DFT results

At the rev-vdW-DF2 level, W2Mo2Se3Te5 [Cm] (P = 8 GPa) shows a calculated smallest direct gap of 0.886 eV.

According to r2SCANh, indium gallium aluminum arsenide (In3GaAl2As6) [Cm] (ε_biax = +2.4% in the (001) plane, all other strains zero) has a calculated smallest direct gap of 0.953 eV and a median photon energy of the optical transitions of 4.325 eV.

According to rev-vdW-DF2, PoBiBr [P3m1] (+2% uniaxial strain along [11-20]) has a calculated smallest direct gap of 0.585 eV.

At the r2SCAN+D3(BJ) level, Cu2ZnCdGa2S6 [P1] (+1.2% isotropic strain within the (001) plane) shows a calculated smallest direct gap of 0.832 eV.

At the HSE06+D3 level, CdClI [P21/m] (+1.2% uniaxial strain along [001]) shows a calculated smallest direct gap of 3.457 eV, a mh* (harmonic average over directions) of 0.715 mₑ, an E_strain of 0.413 meV/atom and an axial stress under uniaxial loading (tensile positive) of 0.413 GPa.

According to HSE06 hybrid DFT, sodium beryllium arsenide (NaBeAs) [P63/mmc] (ε_biax = +2% in the (10-10) plane, all other strains zero) has a calculated smallest direct gap of 1.978 eV.

According to HISS, C10H12P2O8S2 [P-1] has a calculated smallest direct gap of 4.547 eV.

At the GW (G₀W₀@r2SCAN) level, copper silver molybdenum telluride (CuAg3Mo2Te8) [F222] shows a calculated smallest direct gap of 0.866 eV.

According to HSE06 hybrid DFT, LiCo2IO6 [R3] (+0.75% isotropic strain within the (10-10) plane) has a calculated smallest direct gap of 2.324 eV, an E_strain of 0.759 meV/atom and a mean in-plane stress (negative in compression) of 1.876 GPa.

According to mBEEF, scheelite-type BaWO4 [I41/a] (-3.6% uniaxial strain along [001], other dimensions held) has a calculated smallest direct gap of 5.151 eV.

At the rSCAN level, AgBi2S3Cl [P21/m] (+2% biaxial strain in the (001) plane) shows a calculated smallest direct gap of 1.352 eV.

At the HSEsol level, SiGe3 [P3m1] (+3% isotropic strain within the (0001) plane) shows a calculated smallest direct gap of 0.269 eV.

At the DFT-LDA level, lead tin sulfide (PbSnS2) [Amm2] (-1% isotropic strain within the (001) plane) shows a calculated smallest direct gap of 0.611 eV.

At the HSE06+D3(BJ) level, C10H18Br2N4S2Sn [P-1] shows a calculated smallest direct gap of 4.548 eV and a mh* (harmonic average over directions) of 3.252 mₑ.

According to SCAN, Sr3In3Ge2TaO14 [P321] has a calculated smallest direct gap of 3.378 eV.

At the Hartree-Fock level, LaAlTeSe [Pm] (-0.75% uniaxial strain along [010]) shows a calculated smallest direct gap of 5.855 eV.